Calculated properties

We ran HSE06 on Sn6SSe4Te (P3m1) (remark: doubtful: it includes the strain energy of another functional's geometry) and found that its heat of formation is -0.4 eV per atom.
We ran r2SCAN on body-centered cubic silver phosphate (under biaxial strain of +2.25% in the (001) plane, other dimensions fixed) and found that its energy at which optical absorption first reaches 10 per micrometre is 4.004 eV, its optical reflectance for 589 nm light is 12.63 %, its n(589 nm) is 2.099, its k (589 nm) is 0.068, its n(193 nm) is 1.946 and its k (193 nm) is 1.058. Experiment gives unstrained Ag3PO4 (cubic H2_1, P-43n) a refractive index of 1.975 (at 589 nm).